DFT results

Q: What does WC give for a neutral Ta<sub>Nb</sub> center (site 2 of 3) in monoclinic ordered Ta<sub>0.25</sub>Nb<sub>0.75</sub>P (Cm) (24-atom supercell)?
A: The calculated gap between filled and empty levels is 0.000 eV.

Task: estimate the r²SCAN0 result for K<sub>2</sub>NaCuF<sub>6</sub> elpasolite.
Answer: calculated gap between filled and empty levels 5.567 eV and largest spin moment on one atom 1.297 μB

Task: estimate the mTASK result for a neutral H<sub>i</sub> center in cubic Rb<sub>2</sub>NaAlH<sub>6</sub> (Fm-3m) (40-atom supercell).
Answer: calculated gap between filled and empty levels 3.583 eV

Q: What does evGW0@r²SCAN give for a neutral Sb<sub>In</sub> center (site 2 of 2) in monoclinic InAl<sub>2</sub>Sb<sub>3</sub> (Pm) (48-atom supercell)?
A: The calculated gap between filled and empty levels is 0.590 eV.